At the r²SCAN level, Rb2PdH4 (I4/mmm) shows a formation energy of -0.35 eV/atom.